## MoO4Zr (space group Cmmm, orthorhombic), V_Mo^{0}, 24-atom host supercell, chemical potentials taken from the elemental phases
DFT (PBEsol) results
energy of formation: 0.95 eV

## CuSb2Ti5 (space group C2/c, monoclinic), Sb_Cu^{0}, 32-atom host supercell, chemical potentials taken from the elemental phases
PET-MAD-S 1.6 (machine-learned potential) results
energy of formation: -1.84 eV